First-principles data

r2SCAN+rVV10 gives Sr4AuZn3 in Pmm2 a N(E) within ~0.2 eV of EF of 0.743 states/eV per atom.
DFT-LDA gives NiTaGe in No. 44 a N(E) within ~0.2 eV of EF of 0.436 states/eV per atom and a relative total energy (Pnma phase taken as zero) of 63.17 meV per atom.
PET-OMat-S (machine-learned potential) gives Ni3Ru7 in No. 187 a bulk modulus K of 258 GPa.
DFT (r2SCAN) predicts that NiZrGe in No. 129 (at 5 GPa) has a N(E) within ~0.2 eV of EF of 0.472 states/eV per atom.